First-principles data

rev-vdW-DF2 predicts that atomic H on Si-precovered Mo(110) (10.7 Si/nm²) (slab area 1.12 × 10⁻¹⁴ cm² per cell) has a shortest H–Si bond length between adsorbate and surface of 1.50 Å.